Calculated properties

According to GGA-PBEsol, ordered MgSe0.5Te0.5 (I-42d, no. 122) ((001) plane strained biaxially by +2.4%, remaining dimensions unchanged) has an E(ε) − E(0) of 8.918 meV atom⁻¹ and an avg. in-plane stress (+ = tension) of 1.922 GPa.
According to r²SCAN, antifluorite K2Te (+3% uniaxial deformation along [001]) has an E(ε) − E(0) of 2.351 meV atom⁻¹ and a uniaxial tensile stress (negative in compression) of 0.571 GPa.
According to GGA-PBEsol, Ba2BiTaO6 (C2/m) (+2% uniaxial strain along [001]) has an E(ε) − E(0) of 3.188 meV atom⁻¹ and a uniaxial tensile stress (negative in compression) of 3.318 GPa.
At the HSE level, hexagonal Co3N (+0.75% uniaxial deformation along [0001]) (remark: doubtful) shows an E(ε) − E(0) of 0.199 meV atom⁻¹ and a uniaxial tensile stress (negative in compression) of 0.743 GPa.
At the PET-OMat-S (machine-learned potential) level, In2Al2PSb3 (R3m, no. 160) ((0001) plane strained biaxially by -3%, remaining dimensions unchanged) shows an E(ε) − E(0) of 19.23 meV atom⁻¹ and an avg. in-plane stress (+ = tension) of -3.551 GPa.
According to r2SCAN+rVV10, SnO (Pmn21, no. 31) ((001) plane strained biaxially by +2%, remaining dimensions unchanged) has an E(ε) − E(0) of 3.350 meV atom⁻¹ and an avg. in-plane stress (+ = tension) of 1.340 GPa.
According to GGA-PBEsol, HgMoO4 (C2/c) (-1.2% biaxial strain in the (100) plane) has an E(ε) − E(0) of 1.037 meV atom⁻¹ and an avg. in-plane stress (+ = tension) of -1.035 GPa.
At the HISS+SOC level, ordered PbSe0.5Te0.5 (R-3m, no. 166) ((0001) in-plane biaxial strain of +1.5%) shows an E(ε) − E(0) of 3.143 meV atom⁻¹ and an avg. in-plane stress (+ = tension) of 1.051 GPa.
At the PET-OMAD-S (machine-learned potential) level, ordered PbS0.5Se0.5 (C2/m, no. 12) ((001) in-plane biaxial strain of -2%) shows an E(ε) − E(0) of 5.382 meV atom⁻¹ and an avg. in-plane stress (+ = tension) of -1.637 GPa.
At the PET-OMAD-S (machine-learned potential) level, CuNb2S5O (P1) (+3% uniaxial strain along [010]) shows an E(ε) − E(0) of 2.845 meV atom⁻¹ and a uniaxial tensile stress (negative in compression) of 1.480 GPa.
According to rVV10, body-centered cubic Na ((111) in-plane biaxial strain of -1.5%) (remark: doubtful: the k-mesh, or the interpolation on it, may be too coarse) has an E(ε) − E(0) of 1.132 meV atom⁻¹.
At the GGA-PBEsol level, HfZr2TiO8 (I-42m, no. 121) ((001) in-plane biaxial strain of +1%) shows an E(ε) − E(0) of 3.397 meV atom⁻¹ and an avg. in-plane stress (+ = tension) of 4.942 GPa.
According to PET-MAD-S 1.6+D3(BJ) (machine-learned potential), GaAlAsSb (Pmc21, no. 26) ((100) in-plane biaxial strain of +0.5%) has an E(ε) − E(0) of 0.539 meV atom⁻¹ and an avg. in-plane stress (+ = tension) of 0.655 GPa.
At the EAM (force field) level, AgTi4 (I4/mmm, no. 139) (shear strain of +4.5% between the [100] and [001] directions) shows an E(ε) − E(0) of 5.810 meV atom⁻¹ and a τ of 2.316 GPa.
At the r²SCAN level, ordered BaS0.2Se0.8 (Immm, no. 71) (uniaxially strained by +2.4% along [010], zero transverse strain) shows an E(ε) − E(0) of 5.221 meV atom⁻¹ and a uniaxial tensile stress (negative in compression) of 1.838 GPa.
At the GFN1-xTB (tight binding) level, GaAlPAs (R3m) (-1% uniaxial strain along [0001]) shows an E(ε) − E(0) of 0.759 meV atom⁻¹ and a uniaxial tensile stress (negative in compression) of -1.105 GPa.
According to PET-MAD-S 1.6 (machine-learned potential), NbSbP2O10 (P4mm, no. 99) ((001) in-plane biaxial strain of -1.6%) has an E(ε) − E(0) of 7.326 meV atom⁻¹ and an avg. in-plane stress (+ = tension) of -6.368 GPa.
At the PET-OMat-S+D3(BJ) (machine-learned potential) level, YInO3 (Pnma) (+0.8% biaxial strain in the (010) plane) shows an E(ε) − E(0) of 1.217 meV atom⁻¹ and an avg. in-plane stress (+ = tension) of 1.803 GPa.
At the PET-MAD-S 1.6+D3(BJ) (machine-learned potential) level, FrTl2NbS4 (I-42m, no. 121) (+1.6% uniaxial deformation along [110]) shows an E(ε) − E(0) of -1.264 meV atom⁻¹ and a uniaxial tensile stress (negative in compression) of -0.243 GPa.
According to optB88-vdW, TlPF6 (R-3m) (+1.6% biaxial strain in the (0001) plane, other dimensions held) has an E(ε) − E(0) of 1.455 meV atom⁻¹ and an avg. in-plane stress (+ = tension) of 1.046 GPa.
According to mBEEF, MgCdZn2S4 (P-42m, no. 111) ((001) in-plane biaxial strain of +1%) has an E(ε) − E(0) of 2.508 meV atom⁻¹ and an avg. in-plane stress (+ = tension) of 1.380 GPa.
According to r²SCAN, KNaTiF6 (P312) (+1% biaxial strain in the (10-10) plane) has an E(ε) − E(0) of 0.354 meV atom⁻¹ and an avg. in-plane stress (+ = tension) of 0.345 GPa.
According to Stillinger-Weber (force field), ordered Zn0.5Hg0.5Te (P3m1, no. 156) ((11-20) in-plane biaxial strain of -1.5%) has an E(ε) − E(0) of 3.299 meV atom⁻¹ and an avg. in-plane stress (+ = tension) of -1.144 GPa.
According to rSCAN, GaBP2 (P-4m2, no. 115) ((110) in-plane biaxial strain of -1.2%) has an E(ε) − E(0) of 3.412 meV atom⁻¹ and an avg. in-plane stress (+ = tension) of -2.939 GPa.
According to GGA-PBEsol, ordered Sn0.25Si0.75 (P3m1, no. 156) (uniaxially strained by -3% along [0001], zero transverse strain) has an E(ε) − E(0) of 11.56 meV atom⁻¹ and a uniaxial tensile stress (negative in compression) of -5.411 GPa.
According to r2SCAN+D3(BJ), ordered SnS1.5Se0.5 (P-1, no. 2) ((100) in-plane biaxial strain of -0.8%) has an E(ε) − E(0) of 1.478 meV atom⁻¹ and an avg. in-plane stress (+ = tension) of -1.247 GPa.
At the TM level, InAl5AsSb5 (P3m1) (+1.5% biaxial strain in the (11-20) plane) shows an E(ε) − E(0) of 4.425 meV atom⁻¹ and an avg. in-plane stress (+ = tension) of 1.616 GPa.
According to PET-MAD-S 1.6 (machine-learned potential), zinc-blende AlSb ((001) plane strained biaxially by -3.6%, remaining dimensions unchanged) has an E(ε) − E(0) of 29.04 meV atom⁻¹ and an avg. in-plane stress (+ = tension) of -4.675 GPa.
At the PET-OMAD-S (machine-learned potential) level, Ni2In3 (P-3m1) (+2% biaxial strain in the (11-20) plane) shows an E(ε) − E(0) of 7.403 meV atom⁻¹ and an avg. in-plane stress (+ = tension) of 3.266 GPa.
According to GFN1-xTB (tight binding), ordered AlP0.75As0.25 (P-4m2, no. 115) (-0.8% uniaxial deformation along [100]) has an E(ε) − E(0) of 0.414 meV atom⁻¹ and a uniaxial tensile stress (negative in compression) of -0.785 GPa.
At the GGA-PBEsol level, Al5PBi2Sb2 (R3m, no. 160) ((0001) in-plane biaxial strain of +0.8%) shows an E(ε) − E(0) of 1.244 meV atom⁻¹ and an avg. in-plane stress (+ = tension) of 0.870 GPa.
At the rVV10 level, ScInS3 (P21/m) (+1.5% uniaxial strain along [010], other dimensions held) shows an E(ε) − E(0) of 1.438 meV atom⁻¹ and a uniaxial tensile stress (negative in compression) of 1.208 GPa.